Simulation summary

- Sc2NbGe2 (P4/mbm): r2SCAN Nb quadrupolar coupling constant CQ (absolute value) 58.6 MHz, highest NQR transition frequency for Nb 9.77 MHz, principal EFG component Vzz at the Ge site 7.31 ×10²¹ V/m², (Vxx − Vyy)/Vzz at the Ge site 0.91, Ge quadrupolar coupling constant CQ (absolute value) 34.6 MHz, highest NQR transition frequency for Ge 5.36 MHz